First-principles data

With DFT-r2SCAN, we obtain for Rh2In2Sb (P-3m1, trigonal) a formation enthalpy of -0.44 eV/atom.

With an optimally tuned hybrid (PBE-based, with a spin-orbit correction), we obtain for TlCl (Pm-3m, cubic) a calculated difference between the minimum direct gap and the fundamental gap with the optimally tuned hybrid functional of 0.34 eV.

With PET-MAD, we obtain for the (10-11) surface of LuPtP (P-6m2) a transition-state energy E_TS for dissociative adsorption of CH4 (ML force field for both relaxation and energies) of 0.89 eV, a machine learning force field (MLFF) energy of nondissociative CH4 adsorption at MLFF-relaxed geometries of -0.30 eV and an E_ads(dissociated CH4, adjacent fragments, MLIP//MLIP) of -0.42 eV.

With r2SCAN+rVV10, we obtain for the (30-31) surface of LiYSi (P-62m, hexagonal) a γ_surf of 1.42 J/m^2.